HgAs₂ (#92) | hybrid DFT (HSE06) | calculated smallest direct gap: 0.72 eV
Na2Mg2Al(PO4)3 (Ibca) | DFT (r2SCAN) | calculated electronic band gap: 5.83 eV
Pt₂SiS₆ (#148) | Boltzmann equation in r2SCAN+rVV10 | proportion of κL due to wave-like phonon tunnelling at room temperature (Boltzmann equation, r2SCAN): 0.24 % | r2SCAN BTE mode-averaged phonon linewidth normalized by frequency at room temperature: 0.36 % | direction-averaged lattice thermal conductivity κL at room temperature from dispersion-corrected r2SCAN: 40.4 W m-1 K-1
GeNb3O3Br8F (P1) | DFT (r2SCAN) | magnetic moment per atom: 0.00 Bohr magnetons per atom
Li₄CuZnSi₂ (#115) | DFT (r2SCAN) | minimum plasma energy over polarizations: 5.35 eV | principal plasma energy ratio ħω_p,mid/ħω_p,max: 1 | solar-weighted absorptance of a planar surface: 43 % | T_vis (daylight, 10 nm thick film): 73 % | Q_LSP (−ε′/ε″) at 633 nm: 0.00 | R(633 nm): 11 %
413 MAX phase AlTi₄N₃, spin-orbit: if heavy | phonons alone in r2SCAN, at 300 K | resistivity due to phonon scattering at room temperature, calculated with the r2SCAN functional and any correction for spin-orbit interaction: 45.02 μΩ·cm | electron MFP at room temperature (r²SCAN, incl. SOC correction if any): 12.8 nm
Hf4NH5 (R3m) | DFT (r2SCAN) | ΔEf: -0.81 eV/atom
LiPd₂Be₁₅ (#156) | DFT (r2SCAN) | mean atomic volume: 8.9 Å³ per atom
SrRe₃OsSi₂ (#38) | DFT (r2SCAN) | calculated density: 12.21 g cm⁻³ | E_hull (compound itself excluded from the hull): 42 meV/atom | atomisation energy per atom: 6.20 eV/atom | N(EF): 0.60 per eV per atom
NaBaHgBi (#216) | r2SCAN+rVV10 | B0: 28 GPa
BaLaSbTe (R3m) | hybrid DFT (HSE06) | frequency of the highest optical mode at Γ calculated with the HSE06 hybrid functional, neglecting LO–TO splitting: 136 cm-1 | HSE06 integrated intensity of the strongest infrared band: 608 km/mol per formula unit | ΣI_IR/V (all modes, HSE06): 6.41 km/mol per Å³ | fraction of the total IR intensity in the strongest line (HSE06): 61 % | wavenumber of the most intense infrared band calculated with HSE06: 110 cm-1
Ag4Cd3Zn (P4/mmm) | DFT (r2SCAN) | B0: 91 GPa